formula & system & functional & remark & nuclear quadrupole interaction constant C_Q(¹¹⁵In) [MHz] \\
\hline
amorphous-phase InGaZnO4 & In atom (bonded to 6 O; 3.92 Å from the defect) at an O vacancy holding two H (charge +2; as one H on metal and a hydroxyl; the missing O was bonded to 1 In and 2 Ga; nearest metals Ga at 1.9 Å, Ga at 2.1 Å, In at 2.3 Å, Zn at 2.9 Å and Zn at 3.1 Å) & LAK on r²SCAN geometries & such values missed their lab check, which had only other elements; a learned potential made the glass; includes a lasting rearrangement of the glass; the sign means little, as η is near 1 & -118 \\